DFT results

| formula | space group | case | method | remark | strain normal to the (0001) plane [%] |
|---|---|---|---|---|---|
| wurtzite zinc monosulfide | P63mc, no. 186 | -2.4% isotropic strain within the (0001) plane | GGA-PBE | - | 1.390 |
| TaNb2C3 | P-3m1, no. 164 | -1.6% isotropic strain within the (0001) plane | GGA-PBE | - | 1.151 |
| alpha-quartz silicon(IV) oxide | P3221, no. 154 | -3% isotropic strain within the (0001) plane | GGA-PBEsol | - | 0.619 |
| Hf2ZrNb3N6 | P3m1 | -1% biaxial strain in the (0001) plane | DFT-LDA | - | 1.127 |
| Ag3AsSe3 | R3c | +1.5% biaxial strain in the (0001) plane | GGA-PBEsol | - | -2.116 |
| GeSi3 | R3m, no. 160 | +3% isotropic strain within the (0001) plane | GGA-PBE | - | -1.082 |
| Zr6NbN7 | R-3m | -1% biaxial strain in the (0001) plane | GGA-PBEsol | - | 0.914 |
| In2YAlN4 | P3m1, no. 156 | +0.75% isotropic strain within the (0001) plane | GGA-PBE | - | -0.640 |
| TiMoN2 | P-6m2, no. 187 | -1% isotropic strain within the (0001) plane | GGA-PBEsol | - | 0.393 |
| MgCdZn2O4 | P3m1, no. 156 | -0.75% isotropic strain within the (0001) plane | GGA-PBEsol | - | 0.740 |
| W2S3Se | P3m1, no. 156 | +2.4% isotropic strain within the (0001) plane | PBE+D3(BJ) | - | -0.783 |
| IrCu | P-6m2, no. 187 | +1.5% isotropic strain within the (0001) plane | GGA-PBEsol | - | -1.179 |
| Cd7S5Se2 | R3m | -4.5% biaxial strain in the (0001) plane | GGA-PBE | - | 3.819 |
| Ti4CN3 | R-3m, no. 166 | -1.5% isotropic strain within the (0001) plane | GGA-PBE | - | 0.922 |
| LiVF3 | R-3, no. 148 | -1.5% isotropic strain within the (0001) plane | GGA-PBEsol | - | 1.152 |
| Ag2CuIn | P3m1 | -0.75% biaxial strain in the (0001) plane | GGA-PBEsol | - | 0.796 |
| Ta4AlC3 MAX phase | - | -2.4% isotropic strain within the (0001) plane | r²SCAN | - | 1.890 |
| D019 yttrium trialuminide | P63/mmc, no. 194 | -1.2% isotropic strain within the (0001) plane | GGA-PBEsol | - | 0.577 |
| 4H-carborundum | - | -1.6% isotropic strain within the (0001) plane | GGA-PBE | - | 0.314 |
| MgNiFe4O8 | R3m, no. 160 | -2.4% isotropic strain within the (0001) plane | r²SCAN | not the ground state | 2.229 |
| InGaSSe | P3m1, no. 156 | +1.2% isotropic strain within the (0001) plane | PBE+D3(BJ) | - | -0.786 |
| ScIn3N4 | P3m1 | -1.6% biaxial strain in the (0001) plane | GGA-PBEsol | - | 1.554 |
| Bi2TeI | R-3m, no. 166 | +1.5% isotropic strain within the (0001) plane | PBE+D3(BJ) | - | -1.875 |
| Al2SeS | P-6m2, no. 187 | -3.6% isotropic strain within the (0001) plane | PBE+D3(BJ) | - | 1.736 |